Computed values

Crystal, Space group, Case, Method, Result
Zr4CN3, P-3m1, -, DFT-PBEsol, density of states within about 0.2 eV of the Fermi energy 0.269 states/eV per atom; VRH shear modulus G 155.2 GPa; Young's modulus (Voigt–Reuss–Hill average) 386.5 GPa; elastic tensor component C11 481.5 GPa; elastic tensor component C12 152.7 GPa; elastic tensor component C13 116.0 GPa
Al2GaInN3Sb, No. 6, on the lattice of InGaAl2N3As, DFT-PBEsol, density of states within about 0.2 eV of the Fermi energy 0.202 states/eV per atom
HfTe, P-6m2, -, DFT-PBEsol, density of states within about 0.2 eV of the Fermi energy 0.124 states/eV per atom
InAuTe4, No. 12, +1.5% biaxial strain in the (001) plane, DFT (LDA), density of states within about 0.2 eV of the Fermi energy 0.554 states/eV per atom
TaCuAl2, P4/mmm, -, LDA+SOC, density of states within about 0.2 eV of the Fermi energy 0.263 states/eV per atom; Fermi-surface average of vF 6.198 10⁵ m/s
Bi2PtSr, No. 65, -, DFT-PBEsol, density of states within about 0.2 eV of the Fermi energy 0.226 states/eV per atom; VRH shear modulus G 16.27 GPa; Young's modulus (Voigt–Reuss–Hill average) 44.26 GPa; Voigt-Reuss-Hill Poisson ratio ν_VRH 0.360; longitudinal sound speed in the polycrystalline material 2.725 km s⁻¹; transverse wave speed cT in a polycrystalline solid 1.276 km s⁻¹
AgPt6Sb, No. 225, on the lattice of Pt6CuSb, SG4, density of states within about 0.2 eV of the Fermi energy 0.709 states/eV per atom
BiAlCu2O6, No. 146, -, rSCAN, density of states within about 0.2 eV of the Fermi energy 0.547 states/eV per atom; spin polarization P close to the Fermi level -97.53 %; largest atomic spin magnetic moment 0.678 μ_B
Ti3HfC2N2, No. 123, -, DFT (LDA), density of states within about 0.2 eV of the Fermi energy 0.324 states/eV per atom
Ga2In2Ba, No. 139, +3.6% biaxial strain in the (110) plane, DFT-r2SCAN, density of states within about 0.2 eV of the Fermi energy 0.265 states/eV per atom; E_strained − E_unstrained 18.13 meV atom⁻¹; mean in-plane normal stress in the tension-positive convention 2.907 GPa
GaPdNb, No. 107, -, rMGGAC, density of states within about 0.2 eV of the Fermi energy 0.384 states/eV per atom; Fermi-surface average of vF 5.101 10⁵ m/s
GaNb, No. 63, -, DFT-r2SCAN, density of states within about 0.2 eV of the Fermi energy 0.248 states/eV per atom; Fermi-surface average of vF 4.595 10⁵ m/s